DFT results

compound	system	theory	remark	result
H-covered Ge(001)-2×1, with its top layer of Si	band of the bend of H bonded to two Si (the lower in wavenumber of 2 such; one mode per cell) at the reacting site after the step H* + H* → H2(g) (with both atoms from the first of two neighbouring top atoms that aren't dimerised (SiH-H and SiH-H); each site atom also has an outer H), lateral cell size 2.6 nm²	DFT-PBEsol	not checked against measurements; the product may have lower forms; rough, from few k-points	sum of the two in-plane components of the infrared intensity per cell 75 km/mol
adsorbate-free Si(001)-(2x1)	band of the bend of SiH bonded to two Cl and Ge (the lower in wavenumber of 2 such; one mode per cell) at the reacting site after the step SiH2Cl2(g) → SiHCl2* + H* (at neighbouring atoms of two dimers in one row (bare Ge and bare Ge)), lateral cell size 2.4 nm²	DFT-PBEsol	not checked against measurements; the product may have lower forms	per-cell infrared absorption intensity for light polarized normal to the surface 61 km/mol
NH2/H-terminated AlN(10-10) (one NH2 on each surface Al, one H on each surface N)	band of the N-H stretch of NH bonded to Al and Mo (one mode per cell) at the reacting site after the step N-H* + MoO2Cl2 → N-MoO2Cl* + HCl, lateral cell size 0.9 nm²	DFT-PBEsol	not checked against measurements; the product may have lower forms; rough, from few k-points	sum of the two in-plane components of the infrared intensity per cell 41 km/mol
adsorbate-free β-Si3N4(0001) surface	band of the rock of CH3 bonded to N (mixed with the rock of CH3 bonded to C; the 3rd highest in wavenumber of 3 such; 3 modes per cell) at the reacting site after the step Hf(NEtMe)4 → Hf(NEtMe)3* + NEtMe*, lateral cell size 1.5 nm²	rev-vdW-DF2	not checked against measurements; the product may have lower forms	per-cell infrared absorption intensity for light polarized normal to the surface 1.7 km/mol
amorphous SiO2 with 4.1 OH per nm²	band of the bend of OH bonded to Mo and Si (one mode per cell) at the reacting site before the step O-H* + O-MoCl4* → (O)2MoCl3* + HCl (earlier: MoCl5 binds at O-H and loses Cl as HCl), 1.5 nm² cell	r2SCAN+rVV10	not checked against measurements; one small patch, and a learned potential made the glass	per-cell infrared absorption intensity for light polarized normal to the surface 57 km/mol
surface-hydroxylated α-Al2O3(0001) with bridge-bonded OH at an areal density of 15.3 nm⁻²	band of the bend of OH bonded to two Al and Hf (the 2nd highest in wavenumber of 3 such; one mode per cell) at the reacting site after the step O-H* + Hf(MeCp)2Me(OMe) → O-Hf(MeCp)2(OMe)* + CH4, lateral cell size 1.4 nm²	DFT-PBEsol	not checked against measurements; the product may have lower forms	per-cell infrared absorption intensity for light polarized normal to the surface 24 km/mol
hydroxylated monoclinic HfO2(-111), with 2.3 terminal OH and 2.3 bridging OH per nm²	band of the antisymmetric deformation of CH3 bonded to C (2 modes per cell) at the reacting site after the step OH* + EtSH → SEt* + H2O, 1.3 nm² cell	DFT-PBEsol	not checked against measurements; the product may have lower forms	per-cell infrared absorption intensity for light polarized normal to the surface 6.7 km/mol